{"compound": "rhombohedral MgZnSe₂", "space_group": "R3m", "method": "r2SCAN", "directional harmonic mean hole mass ⟨1/mh*⟩⁻¹ [m_0]": 0.383}
{"compound": "β-quartz germanium oxide", "method": "LDA", "energy relative to the P3221 phase [meV per atom]": 102.3}
{"compound": "L21 Co₂MnGa", "method": "PBE", "D(E) averaged from about 0.2 eV below to about 0.2 eV above EF [states/eV per atom]": 0.533, "mean Fermi velocity ⟨vF⟩ [10⁵ m/s]": 1.967, "spin polarization around the Fermi energy [%]": 76.10, "largest on-site spin moment [Bohr magnetons]": 2.599, "experiment": "ordered moment 3 μB (L21, for Mn)"}
{"compound": "tetragonal TiVO₄", "space_group": "I4̄m2", "system": "started as F222", "method": "PBE", "remark": "doubtful: it includes the strain energy of another functional's geometry", "energy relative to the Pmc21 phase [meV per atom]": 35.26}
{"compound": "trigonal WMoSe₄", "space_group": "P3̄m1", "method": "PBE+D3(BJ)", "formation energy [eV/atom]": -0.62}
{"compound": "orthorhombic TiMo", "space_group": "Cmmm", "method": "PET-OMAD-S (machine-learned potential)", "remark": "without LO-TO splitting", "highest optical phonon frequency at Γ [cm-1]": 235}
{"compound": "V2SeS", "space_group": "C2/m", "method": "PBEsol", "D(E) averaged from about 0.2 eV below to about 0.2 eV above EF [states/eV per atom]": 0.993}
{"compound": "HfSSe", "system": "2D slab", "method": "HSE06@PBE", "calculated bandgap [eV]": 1.53}
{"compound": "NaLi5Bi2", "space_group": "P3m1", "system": "on the lattice of NaLi5Sb2", "method": "HSE06", "calculated bandgap [eV]": 0.88}
{"compound": "tetragonal Sn₃PbSe₂Te₂", "space_group": "I4/mmm", "system": "-3% biaxial strain in the (001) plane", "method": "LDA", "unit cell dimension a [Å]": 5.914, "lattice parameter c [Å]": 12.23, "calculated density [g/cm^3]": 7.581, "⟨dNN⟩ [Å]": 2.957, "minimum first-shell coordination distance d_min of Se [Å]": 2.957, "first-shell Se bond distance (max.) [Å]": 3.058}
{"compound": "Cr4C3N", "space_group": "Pm-3m", "method": "PET-OMat-S (machine-learned potential)", "remark": "not the ground state", "G_VRH [GPa]": 126.8, "polycrystalline Young's modulus (Hill) [GPa]": 318.5, "elastic stiffness constant C11 [GPa]": 464.6, "elastic stiffness constant C12 [GPa]": 93.76, "elastic stiffness constant C44 [GPa]": 97.90}
{"compound": "orthorhombic Pb₂HfTiO₆", "space_group": "Pmm2", "method": "HSE06", "calculated bandgap [eV]": 3.61}